Crystal & Space group & System & Theory & Remark & Result \\
\hline
ordered La$_{3}$CuSi$_{0.5}$Ge$_{0.5}$Se$_{7}$ & P3, #143 & under uniaxial strain of -1.2% in the [1-100] direction & r2SCAN & - & lowest optical phonon at the zone centre (negative if imaginary) 42.16 cm⁻¹ \\
NiAgCu3 & Imm2 & -1.5% biaxial strain in the (001) plane & EAM (force field) & without LO-TO splitting & top optical phonon 262 cm-1 \\